## ordered Sr0.75Ca0.25AuAs (C2/m)
DFT (LDA) results
remark: doubtful: it includes the strain energy of another functional's geometry
excess enthalpy over a mechanical mixture of P63/mmc SrAuAs and P63/mmc CaAuAs: 4.174 meV per atom